| Crystal | System | Method | Q_Bader of Al (ground state) [e] | Final-state Bader charge of Al, including the core-hole charge [e] | Increase in the adsorbate's Bader electron population with the core hole (an overestimate of the charge transfer) |
|---|---|---|---|---|---|
| bare Cu(111) slab | Al atom (bonded to 3 O, and to Cu of the surface) of intact adsorbed Al(OMe)3, surface coverage 1.14 nm⁻² | r²SCAN on r²SCAN+rVV10 geometries | 2.37 | 2.17 | 1.12 |